Calculated properties

Calculations on BaHfTe3 in Pnma, #62 with PET-OMat-S (machine-learned potential) (remark: without LO-TO splitting) yield a highest Γ-point phonon frequency of 162 cm^-1.

With MACE-MPA-0+D3(BJ) (machine-learned potential), we obtain for NbOBrI in C2, #5 (remark: without LO-TO splitting) a highest Γ-point phonon frequency of 477 cm^-1.